dehydrated amorphous SiO2 with strained, exposed Si sites and 1.4 free OH/nm², Si atom (bonded to 3 O and C, and to O of the surface) of intact adsorbed Si(nPr)(OMe)3, adsorbate coverage of 0.69 per nm²; r2SCAN ΔSCF on r2SCAN+rVV10 geometries (remark: not checked against measurements; one small patch, and a learned potential made the glass; the surface is metastable, as it has a lower form); core-level Si 2p3/2 binding-energy shift (relative to Si bonded to 3 O and C in gaseous Si(nPr)(OMe)3): 1.52 eV; initial-state part of the Si 2p3/2 shift (relative to Si bonded to 3 O and C in gaseous Si(nPr)(OMe)3): 2.41 eV; final-state (screening) part of the Si 2p3/2 shift (relative to Si bonded to 3 O and C in gaseous Si(nPr)(OMe)3): -0.89 eV